{"compound": "Cr3 Ni5", "space_group": "Cmmm", "system": "Au-for-Ni substitution (site 1 of 3), 1 in 20", "method": "r²SCAN", "remark": "doubtful", "substitutional energy [eV]": 0.32}
{"compound": "C1 Nb1 Ta1", "space_group": "P3m1", "method": "r²SCAN", "mean atomic volume [Å³ per atom]": 14.0}
{"compound": "Al1 Ni1 Pd1 Rh1", "space_group": "F-43m", "system": "(110) surface plane, 4.2 Å film", "method": "HSE12s", "density of states within about 0.2 eV of the Fermi energy [states/eV per atom]": 0.332, "spin polarization P close to the Fermi level [%]": 5.02, "maximum site-projected spin moment [μB]": 1.657}
{"compound": "Al3 Cu4 Ga1 Se2 Te6", "space_group": "P1", "method": "sX-LDA", "calculated bandgap energy [eV]": 0.70}